Simulation summary

| Formula | Space group | System | Functional | Remark | Result |
|---|---|---|---|---|---|
| Mg₃RhGa₂ | Immm, no. 71 | - | PBEsol | - | E_f -0.34 eV per atom |
| KAuCdS₂ | P2/c, no. 13 | substitutional selenium on the sulfur site (Se_S), 1/12 substitution | HISS | - | calculated largest gap near EF 3.311 eV; calculated HOMO-LUMO gap 3.311 eV |
| Sc₂NbPt₉ | P4/mmm, no. 123 | substitutional iridium on the platinum site (Ir_Pt) (site 2 of 4), 1/18 substitution | PBEsol | - | average DOS within approximately ±0.4 eV of the Fermi level 0.443 states/eV per atom |
| Hf₂Zr₂Ni₃As₈ | P4̄m2, no. 115 | substitutional silicon on the arsenic site (Si_As) (site 3 of 4), 12.5% Si-doped | PBEsol+DMFT | - | largest paramagnetic-state d-shell local moment at long times 0.069 μ_B; largest instantaneous d-shell moment m_inst 0.962 μ_B |
| Ba4Zn3CdO4S4 | Cm | - | SevenNet-0+D3(BJ) (machine-learned potential) | - | B0 58 GPa |
| Pb₃O₄ (trilead tetraoxide) | P4₂/mbc, no. 135 | substitutional silver on the lead site (Ag_Pb) (3-fold site), 1/12 substitution | HSE06 | - | substitution energy 3.37 eV |
| Sc2Ni3Ge | P63/mmc | - | r²SCAN | - | average volume per atom 14.1 A^3/atom |
| Ni₂Al | Pnma, no. 62 | - | PBEsol | - | average DOS within approximately ±0.4 eV of the Fermi level 0.621 states/eV per atom; Voigt–Reuss–Hill shear modulus 74.08 GPa; Young's modulus (Voigt–Reuss–Hill average) 196.7 GPa; Voigt-Reuss-Hill Poisson ratio ν_VRH 0.328; longitudinal sound velocity vl (polycrystalline) 6.363 km/s; polycrystalline shear wave velocity 3.221 km/s |
| Tl₂HgSe₂ (0 1 0) | Pbam, no. 55 | film 11.4 angstroms in thickness | HISS | - | VBM depth below vacuum 5.79 eV |
| LaRuFeSi2 | I-4m2 | - | r2SCAN-L | - | average DOS within approximately ±0.2 eV of the Fermi level 0.560 states/eV per atom |
| PtSi2 | Fm-3m | - | r2SCAN+SOC | - | average DOS within approximately ±0.4 eV of the Fermi level 0.257 states/eV per atom |
| W3Mo | P4/nmm | (100) surface, 7.9 Å film | HSE06 | doubtful: the cells may differ in a second way, such as a distortion that only some of them made, so their differences needn't come from the stated change | work function 4.06 eV |
| Hf3S2Se3Te | Cm | - | rVV10 | - | average DOS within approximately ±0.4 eV of the Fermi level 0.135 states/eV per atom |
| MoZn₃ (1 1 1) | Pm3̄m, no. 221 | film 6.6 angstroms in thickness | r²SCAN | - | work function 4.42 eV |
| Ba2OsInO6 | Fm-3m | neutral In vacancy, 40-atom cell | r²SCAN | not the ground state | total magnetic moment per cell 9 μ_B; highest spin moment of any atom 1.608 μ_B |
| MgY₃Ag₄ | P4/mmm, no. 123 | neutral yttrium vacancy (V_Y) (site 1 of 3), 32-atom simulation cell | r2SCAN+SOC | - | average DOS within approximately ±0.4 eV of the Fermi level 0.682 states/eV per atom |
| Sc10TaGe5 | Amm2 | far pair | mBEEF | - | average DOS within approximately ±0.4 eV of the Fermi level 0.725 states/eV per atom |
| CaMg₆In₄ | P6̄m2, no. 187 | substitutional cadmium on the indium site (Cd_In) (6-fold site), 1/12 substitution | LDA | - | average DOS within approximately ±0.4 eV of the Fermi level 0.351 states/eV per atom |
| L12 MnNi₃ | - | - | PBEsol+DMFT | - | largest paramagnetic-state d-shell local moment at long times 3.339 μ_B; largest instantaneous d-shell moment m_inst 3.541 μ_B |
| ordered Ca₂NBr₀.₅I₀.₅ | R3̄m, no. 166 | - | HSE06 | - | average volume per atom 21.6 A^3/atom |
| CoIn | P6/mmm | (10-11) surface, 10.4 Å film | r²SCAN | - | E_surf 1.33 J/m² |
| ordered Mg₀.₂Cd₀.₈Se₀.₂Te₀.₈ | Cm, no. 8 | substitutional sulfur on the tellurium site (S_Te) (site 3 of 4), 1/12 substitution | HSE06 | - | calculated largest gap near EF 1.329 eV; calculated HOMO-LUMO gap 1.329 eV |
| La₈SiSb₅ | I4̄, no. 82 | neutral silicon antisite on the antimony site (Si_Sb) (site 1 of 2), 28-atom cell, chemical potentials of the pure elements | r²SCAN | - | ΔEf 1.36 eV |
| Ba₂Sr₄N₃H₃ | C2/m, no. 12 | - | TM | - | CBM effective mass 0.61 mₑ |
| FeAl₂B₂ | P4/mbm, no. 127 | neutral aluminum antisite on the iron site (Al_Fe), 40-atom simulation cell | PBEsol | - | mean radial shift ⟨Δr⟩ of the defect's first neighbours (negative if inward) 0.055 Å; largest displacement of a host atom 0.081 Å |
| Y₃CuZn₂ (1 0 1) | P4/mmm, no. 123 | film 6.6 angstroms in thickness | r²SCAN | - | E_surf 1.33 J/m² |
| Nb₁₄MoRh | P4/mmm, no. 123 | neutral niobium vacancy (V_Nb) (site 1 of 5), 32-atom simulation cell | AM05 | - | average DOS within approximately ±0.4 eV of the Fermi level 1.129 states/eV per atom |
| ordered Cd₀.₂Zn₀.₈S₀.₄Te₀.₆ | R3m, no. 160 | - | MS1 | doubtful: it includes the strain energy of another functional's geometry | E_f -0.52 eV per atom |
| CuNi₅Se₈ | F4̄3m, no. 216 | substitutional tin on the nickel site (Sn_Ni) (4-fold site), 5% Sn-doped | LDA | - | average DOS within approximately ±0.4 eV of the Fermi level 0.664 states/eV per atom |
| Ru6Pt | R-3m | (11-20) surface, 4.0 Å film | PBEsol | doubtful | average DOS within approximately ±0.2 eV of the Fermi level 1.333 states/eV per atom |
| Tl₂Te₃ (dithallium tritelluride) | C2/c, no. 15 | (0 1 0) face, film 9.7 angstroms in thickness | r²SCAN | - | CBM depth below vacuum 3.78 eV |
| PdCuSn₂ | P3̄m1, no. 164 | neutral tin antisite on the palladium site (Sn_Pd), 36-atom simulation cell | HSE06 | - | average DOS within approximately ±0.4 eV of the Fermi level 0.285 states/eV per atom |